DFT results

Q: What does PBEsol ΔSCF on r²SCAN+rVV10 geometries give for a surface O atom (bonded to Ga and In, and to Ta of the adsorbate; 0.4 Å below the adsorbate-free surface's top heavy atom) beside the adsorbed product of the step O-Ta(NMe2)4* + H2O → O-Ta(NMe2)3(OH)* + HNMe2 (earlier: Ta(NMe2)5 binds at O-H and loses NMe2 as HNMe2) on amorphous InGaZnO4 with 6.9 OH per nm² (coverage 0.86 per nm²) (remark: its lab check passed, but had no case like this; one small patch, and a learned potential made the glass; the surface is metastable, as it has a lower form; the product may have lower forms)?
A: The O 1s BE (vs. E_vac of the adsorbate-free surface, one-point calibration to experiment) is 534.92 eV and the XPS chemical shift of O 1s from the substrate component is 0.28 eV.

Task: estimate the HSE06 ΔSCF on r²SCAN+rVV10 geometries result for an O atom (bonded to H and C, and to Hf of the surface; donating an H bond to O) of intact adsorbed hexafluoroacetylacetone (enol) on bare (001) surface of monoclinic HfO2 (coverage 0.95 per nm²) (remark: its lab check passed, but had no case like this; the surface is metastable, as it has a lower form; at best metastable, as a reacted form is lower; a bond of the surface opens).
Answer: O 1s BE (vs. E_vac of the adsorbate-free surface, one-point calibration to experiment) 538.50 eV and XPS chemical shift of O 1s from the substrate component 2.46 eV

Task: estimate the r²SCAN ΔSCF on r²SCAN+rVV10 geometries result for an O atom (in O3; bonded to O, and to C of the surface) of reacted O3 (turned into CH3O3 (with CH3 from the slab, on Si)) on amorphous SiO2 bearing 2.1 trimethylsiloxy (OSiMe3) groups and 2.1 OH per nm² (coverage 0.69 per nm²) (remark: its lab check passed, but had no case like this; one small patch, and a learned potential made the glass; the surface is metastable, as it has a lower form; other products may be lower).
Answer: O 1s BE (vs. E_vac of the adsorbate-free surface, one-point calibration to experiment) 538.78 eV, XPS chemical shift of O 1s from the substrate component 1.20 eV, O 1s CLS in the initial-state approximation, relative to the substrate peak 1.33 eV and O 1s final-state shift vs. the substrate line -0.13 eV

Q: What does PBEsol ΔSCF on r²SCAN+rVV10 geometries give for an O atom (bonded to H and C, and to Ru of the surface) of intact adsorbed tBuOH on bare Ru(0001) (coverage 0.99 per nm²) (remark: its lab check passed, but had no case like this)?
A: The O 1s core-level binding energy relative to EF (calibrated against one experimental peak) is 532.72 eV.

Task: estimate the RPBE ΔSCF on r²SCAN+rVV10 geometries result for an O atom (in C9H9O3Ru; bonded to C; O-C 1.14 Å) of the adsorbed product of the step Ru(dmbd)(CO)3 → C9H9O3Ru* + H* (Ru(dmbd)(CO)3 dissociates at a C-H bond of one of the diene's methyls; dmbd = 2,3-dimethylbutadiene) on (111) surface of platinum with 25% of its fcc hollows occupied by oxygen in a 2×2 superstructure (coverage 0.94 per nm²) (remark: its lab check passed, but had no case like this; the program warned about the relaxation's electronic state; the product may have lower forms).
Answer: O 1s core-level binding energy relative to EF (calibrated against one experimental peak) 532.58 eV

Q: What does PBEsol ΔSCF on r²SCAN+rVV10 geometries give for a surface O atom (bonded to H and 2 Al; level with the adsorbate-free surface's top heavy atom) beside reacted EtSH (split into C2H5S (on Al) and H (on O)) on bare amorphous Al2O3 substrate (coverage 0.90 per nm²) (remark: its lab check passed, but had no case like this; one small patch, and a learned potential made the glass; other products may be lower)?
A: The O 1s BE (vs. E_vac of the adsorbate-free surface, one-point calibration to experiment) is 538.77 eV and the XPS chemical shift of O 1s from the substrate component is 1.88 eV.

Task: estimate the PBEsol ΔSCF on r²SCAN+rVV10 geometries result for a surface O atom (bonded to 2 H and Ti; donating 2 H bonds to Cl; 0.4 Å above the adsorbate-free surface's top heavy atom) beside intact adsorbed TiCl4 on TiO2(001) (anatase, hydroxylated, terminal OH at 4.7 nm⁻²) (coverage 0.78 per nm²) (remark: its lab check passed, but had no case like this; the real surface's full reconstruction is left out; a bond of the surface opens).
Answer: O 1s BE (vs. E_vac of the adsorbate-free surface, one-point calibration to experiment) 539.66 eV and XPS chemical shift of O 1s from the substrate component 3.97 eV

Task: estimate the r²SCAN ΔSCF on r²SCAN+rVV10 geometries result for a surface O atom (bonded to H and Zn, and to In of the adsorbate; 0.6 Å above the adsorbate-free surface's top heavy atom) beside the adsorbed product of the step O-H* + InCp → O-In* + CpH on hydroxylated wurtzite ZnO(0001), with 5.6 bridging OH per nm² (coverage 0.92 per nm²) (remark: its lab check passed, but had no case like this; the slab has an unscreened polarization field; the slab's own field lowers the top's lines by roughly 0.2 eV against the substrate's; the product may have lower forms).
Answer: O 1s BE (vs. E_vac of the adsorbate-free surface, one-point calibration to experiment) 534.49 eV, XPS chemical shift of O 1s from the substrate component 1.22 eV and O 1s CLS in the initial-state approximation, relative to the substrate peak 0.33 eV

Task: estimate the HSE06 ΔSCF on r²SCAN+rVV10 geometries result for an O atom (bonded to H and C, and to La of the surface; donating an H bond to O) of intact adsorbed hexafluoroacetylacetone (enol) on hydroxylated h-La2O3(0001) with 10.0 OH nm⁻² (coverage 0.83 per nm²) (remark: its lab check passed, but had no case like this; one of several forms of this termination; the surface is metastable, as it has a lower form; a bond of the surface opens; a little less sure, as it converged slowly).
Answer: O 1s BE (vs. E_vac of the adsorbate-free surface, one-point calibration to experiment) 536.24 eV

Task: estimate the PBEsol ΔSCF on r²SCAN+rVV10 geometries result for a surface O atom (bonded to 2 Zr, and to Ge of the adsorbate; 0.1 Å above the adsorbate-free surface's top heavy atom) beside reacted GeCl4 (split into Cl3Ge (on O and Zr) and Cl (on Zr)) on bare (-111) surface of monoclinic ZrO2 (coverage 0.75 per nm²) (remark: its lab check passed, but had no case like this; other products may be lower).
Answer: O 1s BE (vs. E_vac of the adsorbate-free surface, one-point calibration to experiment) 536.59 eV and XPS chemical shift of O 1s from the substrate component 1.25 eV

Q: What does r²SCAN ΔSCF on r²SCAN+rVV10 geometries give for a surface O atom (bonded to H and Si, and to Al of the adsorbate; donating an H bond to N; 0.1 Å below the adsorbate-free surface's top heavy atom) beside intact adsorbed AlMe2(OiPr) on (0001) surface of β-Si3N4 with OH and NH coverages of 6.0 and 6.0 nm⁻² (coverage 0.67 per nm²) (remark: its lab check passed, but had no case like this; the surface is metastable, as it has a lower form)?
A: The O 1s BE (vs. E_vac of the adsorbate-free surface, one-point calibration to experiment) is 538.35 eV.

Q: What does HSE06 ΔSCF on r²SCAN+rVV10 geometries give for a surface O atom (bonded to 2 Ga, and to C of the adsorbate; 0.9 Å above the adsorbate-free surface's top heavy atom) beside intact adsorbed HCOOH on bare β-Ga2O3(010) (coverage 0.73 per nm²) (remark: its lab check passed, but had no case like this; the surface is metastable, as it has a lower form; at best metastable, as a reacted form is lower; a bond of the surface opens)?
A: The O 1s BE (vs. E_vac of the adsorbate-free surface, one-point calibration to experiment) is 537.71 eV and the XPS chemical shift of O 1s from the substrate component is 1.41 eV.

Task: estimate the r²SCAN ΔSCF on r²SCAN+rVV10 geometries result for an O atom (bonded to 2 Si of the surface) of reacted N2O (split into N2 (with no bond to the surface) and O (on Si)) on adsorbate-free (100) surface of Si0.5Ge0.5 with p(2×2)-ordered tilted dimers (coverage 0.82 per nm²) (remark: one random arrangement of the alloy; other products may be lower).
Answer: O 1s BE (vs. E_vac of the adsorbate-free surface, one-point calibration to experiment) 536.13 eV

Q: What does HSE06 ΔSCF on r²SCAN+rVV10 geometries give for a surface O atom (bonded to H and 3 Y; 0.6 Å below the adsorbate-free surface's top heavy atom) beside reacted EtSH (split into C2H5S (on Y) and H (on O)) on hydroxylated cubic bixbyite Y2O3(111) (3.1 bridging OH/nm²) (coverage 0.52 per nm²) (remark: its lab check passed, but had no case like this; other products may be lower)?
A: The O 1s BE (vs. E_vac of the adsorbate-free surface, one-point calibration to experiment) is 535.70 eV and the XPS chemical shift of O 1s from the substrate component is 2.89 eV.

Task: estimate the PBEsol ΔSCF on r²SCAN+rVV10 geometries result for an O atom (bonded to 2 Si of the surface) of reacted MoOCl4 (split into Cl4Mo (on H) and O (on Si)) on Si(100)-(2×1) with the dangling bond of every dimer atom saturated by one H (coverage 0.85 per nm²) (remark: its lab check passed, but had no case like this; other products may be lower).
Answer: O 1s BE (vs. E_vac of the adsorbate-free surface, one-point calibration to experiment) 536.07 eV